{"formula": "HI adsorbed on Mo(110) precovered with 8.9 Cl per nm²", "case": "1.12 nm² cell", "xc": "RPBE//rev-vdW-DF2", "remark": "the same calculation in rev-vdW-DF2 missed its lab check on clean surfaces; an adsorbed state may be short-lived; it binds differently on the clean surface", "coverage-induced change in adsorption energy from the clean surface (positive if weaker) [eV]": 0.45}
{"formula": "Cp adsorbed on Al/Ni-terminated NiAl(110) precovered with 12.2 Al per nm²", "case": "1.64 nm² cell", "xc": "RPBE//rev-vdW-DF2", "remark": "the same calculation in rev-vdW-DF2 missed its lab check on clean surfaces; the clean surface's cell may differ in width", "coverage-induced change in adsorption energy from the clean surface (positive if weaker) [eV]": -0.46}
{"formula": "O(ads) on Ir(211) predosed with O to 7.7 atoms per nm²", "case": "1.82 nm² cell", "xc": "rev-vdW-DF2", "remark": "this method missed its lab check on clean surfaces; the clean surface's cell may differ in width", "coverage-induced change in adsorption energy from the clean surface (positive if weaker) [eV]": 1.28}
{"formula": "PF3 adsorbed on the Ru(0001) surface precovered with 7.5 × 10^14 O atoms/cm²", "case": "1.59 nm² cell", "xc": "RPBE//rev-vdW-DF2", "remark": "the same calculation in rev-vdW-DF2 missed its lab check on clean surfaces; the clean surface's cell may differ in width", "coverage-induced change in adsorption energy from the clean surface (positive if weaker) [eV]": 0.36}
{"formula": "Rh(cod)Cp adsorbed on Rh(111) precovered with 3.8 NH per nm²", "case": "1.57 nm² cell, cod: 1,5-cyclooctadiene", "xc": "rev-vdW-DF2", "remark": "this method missed its lab check on clean surfaces; it binds differently on the clean surface", "coverage-induced change in adsorption energy from the clean surface (positive if weaker) [eV]": 0.54}
{"formula": "Al(dmap)(CH3) adsorbed on Al-terminated θ-CuAl2(001) precovered with 10.9 O per nm²", "case": "1.83 nm² cell, dmap: 1-dimethylamino-2-propoxide", "xc": "RPBE//rev-vdW-DF2", "remark": "the same calculation in rev-vdW-DF2 missed its lab check on clean surfaces; the surface itself rearranges; the layer rearranges into a lower form than its reference; the clean surface's cell may differ in width", "coverage-induced change in adsorption energy from the clean surface (positive if weaker) [eV]": -0.69}
{"formula": "Co(acac)2 adsorbed on Si-terminated CoSi2(111) precovered with 4.0 Si per nm²", "case": "1.49 nm² cell, acac: acetylacetonate", "xc": "r²SCAN+rVV10//rev-vdW-DF2", "remark": "the same calculation in rev-vdW-DF2 missed its lab check on clean surfaces; may be bound too weakly, as this method favours another spin; it binds differently on the clean surface", "coverage-induced change in adsorption energy from the clean surface (positive if weaker) [eV]": -0.10}
{"formula": "Ni(iPr-amd)2 adsorbed on Ni/Si-terminated NiSi(111) precovered with 2.6 Si per nm²", "case": "1.54 nm² cell, iPr-amd: N,N'-diisopropylacetamidinate", "xc": "rev-vdW-DF2", "remark": "this method missed its lab check on clean surfaces; the surface itself rearranges; the layer rearranges into a higher form than its reference, and a lower one may exist; it binds differently on the clean surface", "coverage-induced change in adsorption energy from the clean surface (positive if weaker) [eV]": 0.18}
{"formula": "MoOCl4 adsorbed on Si-terminated tetragonal MoSi2(112) precovered with 12.1 O per nm²", "case": "1.24 nm² cell", "xc": "RPBE//rev-vdW-DF2", "remark": "the same calculation in rev-vdW-DF2 missed its lab check on clean surfaces; the surface itself rearranges; an adsorbed state may be short-lived; it may split as it lands; the layer has a lower arrangement that the search missed; may include a further rebuilding of the surface; it binds differently on the clean surface", "coverage-induced change in adsorption energy from the clean surface (positive if weaker) [eV]": 0.84}